* melt-quenched amorphous InGaZnO₄ (quench rate 3 K/ps), O atom (bonded to 1 In, 1 Ga and 2 Zn at 1.89 to 2.17 Å), quenched, defect-free, sample ID 5: r2SCAN (remark: such values missed their lab check; a learned potential made the glass) C_Q(¹⁷O) -2.59 MHz, EFG asymmetry parameter η 0.33